ScGaSb$_2$SeTe$_5$ (Pm) by PBE -> average distance from Sb to its 6 nearest neighbors 3.065 Å, average distance from Sc to its 6 nearest neighbors 2.951 Å